substitutional Sn (on Ti) at the (131) twin interface in Strukturbericht C54 TiSi2, solute density 1.37 per nm², axis labels chosen so that a < b < c; DFT-r2SCAN; minimum Sn-Si internuclear distance: 2.65 Å; minimum Sn-Ti internuclear distance: 2.98 Å; tin solute charge by Bader partitioning: 0.15 e; normal expansion relative to the clean grain boundary: 0.16 Å